First-principles data

aluminum self-interstitial diffusing along the symmetrical Σ3 (112)[1-10] tilt boundary in CsCl-structured IrAl
functional: RPBE
remark: not checked against measurements
segregation energy from the same defect in bulk IrAl (negative if bound): -2.58 eV